Computed values

Q: What does r2SCAN+rVV10 give for triclinic C20H18F4N2NiO6 (P-1)?
A: The hole mass (at 12° from [011]) is 20 m_e.

Task: estimate the r2SCAN+rVV10 result for orthorhombic AlCs2NaP2 (Ibam).
Answer: hole mass (along c) 1.2 m_e, hole mass (along a) 2.0 m_e and hole mass (along b) 22 m_e

Task: estimate the r2SCAN+rVV10 result for monoclinic Ac2Cs3LaTe6 (C2/m).
Answer: hole mass (along b) 0.70 m_e, hole mass (along a) 0.70 m_e and hole mass (normal to the ab plane) 2.8 m_e

Q: What does r2SCAN+rVV10 give for monoclinic AgBrCl4Sn2 (C2/m)?
A: The hole mass (at 22° from [101]) is 0.73 m_e, the hole mass (along b) is 0.84 m_e and the hole mass (at 3° from [10−1]) is 1.4 m_e.

Q: What does r2SCAN+U give for monoclinic CaCr2O6 (C2/m)?
A: The hole mass (along b) is 1.1 m_e.

Task: estimate the DFT (r2SCAN) result for Ga-1212 Cu2EuGaO7Sr2.
Answer: hole mass (along b) 0.39 m_e and hole mass (along c) 0.61 m_e

Q: What does r2SCAN+U give for monoclinic IrNiO6Zn2 (P21/c)?
A: The hole mass (along b) is 2.7 m_e, the hole mass (at 17° from a) is 4.5 m_e and the hole mass (at 17° from the normal to the ab plane) is 7.6 m_e.

Q: What does DFT (r2SCAN) give for monoclinic NNaO (P21/c)?
A: The hole mass (at 5° from c) is 4.3 m_e, the hole mass (along b) is 9.9 m_e and the hole mass (at 5° from the normal to the bc plane) is 10 m_e.